Simulation summary

We ran HSE06 on Rh on Ga's site in wurtzite GaN in P63mc and found that its dNN(Rh–N) at q = -1 is 2.11 Å and its displacement of Rh from the lattice site in charge state -1 is 0.03 Å.